{"formula": "trigonal As2 Ca1 O6", "sg": "P-31m", "case": "T/K = 300", "xc": "r²SCAN", "lattice thermal conductivity [W/(m K)]": 17, "isotopically pure lattice thermal conductivity [W/(m K)]": 17, "lattice thermal conductivity in 100 nm grains [W/(m K)]": 11, "lattice thermal diffusivity [mm²/s]": 6.8, "isochoric heat capacity [MJ/(m³ K)]": 2.49, "heat capacity weighted anharmonic linewidth percent of frequency": 0.86}
{"formula": "rhombohedral C2 Cr1 Cs1 O6", "sg": "R-3", "case": "T/K = 600", "xc": "r2SCAN+U", "frequency below which heat is carried in 100 nm grains (50%) [cm-1]": 90, "frequency below which heat is carried in 100 nm grains (90%) [cm-1]": 264}
{"formula": "orthorhombic O5 V2", "sg": "Pnma", "xc": "r2SCAN+rVV10", "mean on site force constant (V) [N/m]": 636, "mean on site force constant (O) [N/m]": 274}
{"formula": "chalcopyrite AgGaS2", "sg": "I-42d", "xc": "r²SCAN", "highest polar longitudinal frequency [cm-1]": 389}
{"formula": "NdOF", "sg": "Pnma", "xc": "r²SCAN", "highest polar longitudinal frequency [cm-1]": 588}
{"formula": "orthorhombic Ba1 Lu2 S4", "sg": "Pnma", "xc": "r²SCAN", "remark": "without LO-TO splitting", "highest zone-center phonon [cm-1]": 329}
{"formula": "orthorhombic Ba1 Mg1 P2 Sr1", "sg": "Cmc21", "case": "hole-type charge carriers", "xc": "r2SCAN + SOC", "Seebeck coefficient at 900 K (doping 1e+18 per cm³) [μV/K]": 694, "Seebeck coefficient at 900 K (doping 1e+19 per cm³) [μV/K]": 499, "Seebeck coefficient at 900 K (doping 1e+20 per cm³) [μV/K]": 304, "Seebeck coefficient at 900 K (doping 1e+21 per cm³) [μV/K]": 130}
{"formula": "orthorhombic B2 O6 Sr3", "sg": "Pnnm", "xc": "r²SCAN", "strongest infrared line [cm-1]": 1233, "strongest infrared line's intensity [km/mol]": 2416, "total infrared intensity [km/mol]": 7356, "highest polar longitudinal frequency [cm-1]": 1342}
{"formula": "orthorhombic Cu1 Rh1 Se4 Sn1", "sg": "Imma", "case": "T/K = 300", "xc": "r²SCAN", "frequency below which heat is carried (50%) [cm-1]": 33, "frequency below which heat is carried (90%) [cm-1]": 76}
{"formula": "monoclinic Bi3 Mo2 O12 Sc1", "sg": "C2/c", "xc": "r²SCAN", "static dielectric constant": 25.1}
{"formula": "scheelite-type EuMoO4", "case": "T/K = 300", "xc": "r²SCAN", "lattice thermal conductivity within one 100 nm grain (a) [W/(m K)]": 2.6, "lattice thermal conductivity within one 100 nm grain (b) [W/(m K)]": 2.6, "lattice thermal conductivity within one 100 nm grain (c) [W/(m K)]": 2.5}
{"formula": "tetragonal B2 Co2 Tb1", "sg": "I4/mmm", "xc": "r²SCAN", "highest mode slope [cm-1/GPa]": 3.6, "highest mode Gruneisen parameter": 0.90, "least Gruneisen parameter of modes from 50 cm-1": -0.13, "bulk modulus [GPa]": 151}